Task: estimate the r²SCAN result for BaGdCl5 [C2/c].
Answer: volume per atom 26.2 Å³/atom

Q: What does r2SCANh give for LiFeTiO4 [Imma]?
A: The volume per atom is 10.4 Å³/atom.

Q: What does r2SCAN+rVV10 give for CaZnSe2 [P-4m2]?
A: The volume per atom is 28.1 Å³/atom.

Q: What does r²SCAN give for the (021) surface plane of Ho2Rh3Si5 [Ibam]?
A: The vacuum work function is 4.29 eV.